{"formula": "Rb2CdF4", "sg": "I4/mmm", "case": "(001) in-plane biaxial strain of +1.6%, no out-of-plane cell relaxation", "xc": "r2SCAN+D3(BJ)-ATM", "remark": "without LO-TO splitting", "ω_max(Γ) [1/cm]": 395}
{"formula": "Ti2CoAl3", "sg": "P4/mmm", "xc": "HISS", "remark": "without LO-TO splitting", "ω_max(Γ) [1/cm]": 395}
{"formula": "AuGeAs2", "sg": "C2/m", "case": "(010) biaxial strain, ε = +1.5%", "xc": "r²SCAN", "remark": "without LO-TO splitting", "ω_max(Γ) [1/cm]": 259}
{"formula": "La2Rh", "sg": "P-3m1", "xc": "r²SCAN", "remark": "without LO-TO splitting", "ω_max(Γ) [1/cm]": 131}
{"formula": "Cr2Co", "sg": "Fd-3m", "case": "(111) biaxial strain, ε = -0.5%", "xc": "GGA-PBEsol", "remark": "without LO-TO splitting", "ω_max(Γ) [1/cm]": 353}
{"formula": "Mg2HgGe", "sg": "Fm-3m", "xc": "DFT-LDA", "remark": "without LO-TO splitting", "ω_max(Γ) [1/cm]": 204}
{"formula": "ZrZnBi", "sg": "I4/mmm", "xc": "GGA-PBEsol", "remark": "without LO-TO splitting", "ω_max(Γ) [1/cm]": 234}
{"formula": "Hf2Ti2C", "sg": "P-3m1", "xc": "GGA-PBEsol", "remark": "without LO-TO splitting", "ω_max(Γ) [1/cm]": 595}
{"formula": "pyrochlore lutetium stannate", "xc": "GGA-PBEsol", "remark": "without LO-TO splitting", "ω_max(Γ) [1/cm]": 734}
{"formula": "Ba2SbBr", "sg": "P4/mmm", "xc": "r²SCAN", "remark": "without LO-TO splitting", "ω_max(Γ) [1/cm]": 109}
{"formula": "ScSnTe", "sg": "P4/nmm", "case": "at 4 GPa", "xc": "r²SCAN", "remark": "without LO-TO splitting", "ω_max(Γ) [1/cm]": 209}
{"formula": "Ge2Y2S5", "sg": "P-3m1", "case": "using the Ge2Bi2S5 cell parameters", "xc": "rVV10", "remark": "without LO-TO splitting", "ω_max(Γ) [1/cm]": 291}